Computed values

c-elemental silicon, Fe at an interstitial site adjacent to a substitutional C dopant (Fe$_{i}$–C$_{Si}$); r²SCAN; pairing energy (> 0 is attractive) for C$_{Si}^{0}$ + Fe$_{i}^{+1}$ → (C$_{Si}$-Fe$_{i}$)$^{+1}$ -0.01 eV; pairing energy (> 0 is attractive) for C$_{Si}^{0}$ + Fe$_{i}^{0}$ → (C$_{Si}$-Fe$_{i}$)$^{0}$ -0.11 eV